Calculated properties

* Cu2Al3 (space group P-3m1), Cl substituting for Cu in an off-center position: PBEsol (remark: not checked against measurements; a lower pair with a displaced host atom isn't counted; only metastable, as the same atoms are lower as a pair) formation energy relative to that of Cl's most stable site (extreme Cu-rich limit, where a native defect costs no energy) 0.14 eV